First-principles data

Task: estimate the r2SCAN+SOC result for a substitutional lead impurity at the tantalum site (PbTa) in TaPd [P4/nmm, No. 129] (1 in 16) (remark: doubtful: it includes the strain energy of another functional's geometry).
Answer: substitutional energy 1.30 eV

Q: What does PET-OMat-S (machine-learned potential) give for W substituting for Ga in zinc-blende GaAs [F-43m] (1 in 16)?
A: The substitutional energy is 3.36 eV.

Task: estimate the HSE result for a substitutional selenium impurity at the oxygen site (SeO) (next to 1 W) in huanzalaite (MgWO4) (1 in 16).
Answer: substitutional energy 5.18 eV

Q: What does GGA-PBEsol give for a substitutional bismuth impurity at the selenium site (BiSe) (site 1 of 2) in SnGe4Se2Te3 [R3m, No. 160] (1 in 8)?
A: The substitutional energy is 1.08 eV.

Task: estimate the GGA-PBEsol result for a substitutional bismuth impurity at the platinum site (BiPt) in B20 PtAl (1 in 16).
Answer: substitutional energy 4.84 eV

Task: estimate the MS-B86bl result for a substitutional hafnium impurity at the titanium site (HfTi) (3-fold site) in Ti8SiC3 [R-3m, No. 166] (1 in 16) (remark: doubtful: it includes the strain energy of another functional's geometry).
Answer: substitutional energy -0.41 eV

Task: estimate the HSE result for a substitutional cadmium impurity at the sodium site (CdNa) in CsNa2As [Pmmn, No. 59] (1 in 16).
Answer: substitutional energy 0.69 eV

Q: What does optPBE-vdW give for Sb substituting for V in α-V2O5 [Pmmn] (1 in 8)?
A: The substitutional energy is 4.90 eV.

Q: What does r²SCAN give for a substitutional chlorine impurity at the tellurium site (ClTe) in Sc10Sb3Te3 [P-62m, No. 189] (1 in 6)?
A: The substitutional energy is 0.93 eV.

Q: What does PET-MAD-S 1.6 (machine-learned potential) give for a substitutional tin impurity at the calcium site (SnCa) in CaGeO3 perovskite [Pnma, No. 62] (1 in 8)?
A: The substitutional energy is 5.86 eV.

Task: estimate the HSE result for a substitutional magnesium impurity at the indium site (MgIn) in Ag4InBi [F-43m, No. 216] (1 in 4) (remark: doubtful: it includes the strain energy of another functional's geometry).
Answer: substitutional energy -0.44 eV

Q: What does HSE give for a substitutional nitrogen impurity at the sulfur site (NS) in Cu2GeSSe2 [Cm, No. 8] (1 in 6)?
A: The substitutional energy is 2.11 eV.

Q: What does r2SCAN+SOC give for a substitutional mercury impurity at the gallium site (HgGa) in Cr3GaN [R-3m, No. 166] (1 in 7)?
A: The substitutional energy is 1.23 eV.

Task: estimate the GGA-PBEsol result for a substitutional cadmium impurity at the silver site (CdAg) in AgCNS [Pnnm, No. 58] (1 in 8).
Answer: substitutional energy 0.79 eV

Task: estimate the GGA-PBEsol result for a substitutional tin impurity at the aluminum site (SnAl) (next to 4 Pt) in Pt2CuAl3 [P-4m2, No. 115] (1 in 12).
Answer: substitutional energy 0.82 eV

Task: estimate the HSE result for P substituting for S in Sc4NS [C2/m] (1 in 6).
Answer: substitutional energy 0.82 eV

Q: What does r²SCAN give for a substitutional carbon impurity at the oxygen site (CO) in La2BiO2 [I4/mmm, No. 139] (1 in 10)?
A: The substitutional energy is 8.59 eV.

Task: estimate the r²SCAN result for a substitutional germanium impurity at the gallium site (GeGa) (next to 1 Au and 2 Ga) in Sc3Au2Ga4 [C2/m, No. 12] (1 in 16).
Answer: substitutional energy 0.24 eV

Task: estimate the r²SCAN result for a substitutional lead impurity at the germanium site (PbGe) (site 1 of 2) in Fe2AlGe [Pm-3m, No. 221] (1 in 8) (remark: doubtful: the cells may be in different spin or electronic states, so their differences needn't come from the stated change).
Answer: substitutional energy 3.18 eV

Q: What does HSE give for Pb substituting for Al (next to 4 Ag and 8 Al) in Ag6Al5 [Cm] (1 in 15)?
A: The substitutional energy is 1.07 eV.

Q: What does DFT-LDA give for P substituting for Se (site 3 of 3) in WSe6ICl6 [P-1] (1 in 12) (remark: doubtful: it includes the strain energy of another functional's geometry)?
A: The substitutional energy is 0.51 eV.

Task: estimate the optB88-vdW result for Y substituting for Zr in ZrTa2SiC4 [P3m1] (1 in 4) (remark: doubtful: it includes the strain energy of another functional's geometry).
Answer: substitutional energy 0.70 eV

Task: estimate the GGA-PBEsol result for S substituting for O (site 1 of 2) in Na5PuO6 [C2/m] (1 in 18).
Answer: substitutional energy 2.73 eV

Task: estimate the HSE result for Pb substituting for Ga (site 2 of 2) in Ga4Al3P7 [Imm2] (1 in 8) (remark: doubtful: it includes the strain energy of another functional's geometry).
Answer: substitutional energy 2.54 eV

Q: What does r2SCAN+SOC give for a substitutional tin impurity at the niobium site (SnNb) in WC-type NbN (1 in 18) (remark: doubtful: it includes the strain energy of another functional's geometry)?
A: The substitutional energy is 5.44 eV.

Task: estimate the GGA-PBEsol result for sodium at a substitutional site (NaAu) in fcc Au (1 in 27).
Answer: substitutional energy -0.62 eV

Q: What does r²SCAN give for a substitutional palladium impurity at the phosphorus site (PdP) in Ag3PSe4 [Pmn21, No. 31] (1 in 4)?
A: The substitutional energy is 1.38 eV.

Task: estimate the HSE result for Sn substituting for Ge (site 1 of 2) in SrMgRh2Ge2 [P4mm] (1 in 8) (remark: doubtful: it includes the strain energy of another functional's geometry).
Answer: substitutional energy 0.30 eV

Task: estimate the PET-OMat-S+D3(BJ) (machine-learned potential) result for a substitutional lanthanum impurity at the yttrium site (LaY) in YSc2In3N6 [P4/mmm, No. 123] (1 in 4).
Answer: substitutional energy 2.07 eV

Q: What does WC give for a substitutional niobium impurity at the tin site (NbSn) in chalcopyrite ZnSnP2 [I-42d, No. 122] (1 in 8) (remark: doubtful: it includes the strain energy of another functional's geometry)?
A: The substitutional energy is 0.69 eV.

Task: estimate the GGA-PBEsol result for a substitutional aluminum impurity at the zinc site (AlZn) in BaLaAu2Zn2 [P-3m1, No. 164] (1 in 8).
Answer: substitutional energy -0.10 eV

Q: What does GGA-PBEsol give for a substitutional silver impurity at the rhodium site (AgRh) in Ir4Rh [C2/m, No. 12] (1 in 6)?
A: The substitutional energy is 1.53 eV.